Computed values

BaLaFeSnO6 (Pc, no. 7), on the lattice of SrLaFeSnO6 / vdW-DF-cx / magnetization M 0.50 μ_B/atom
Ca2CoNi3 (C2/m, no. 12), on the lattice of Ca2CoPt3 / PBEsol / magnetization M 0.00 μ_B/atom
FeCo7 (P-6m2, no. 187) / SCAN+rVV10 / magnetization M 1.86 μ_B/atom
LiMn3Zn2O8 (C2/c) / r2SCAN / magnetization M 0.71 μ_B/atom